First-principles data

formula, space group, method, volume [Å³ per atom]
Ti13P2S27, P1, HSE06+D3, 17.9
Hf5Pd3, P4/mmm, r²SCAN, 19.1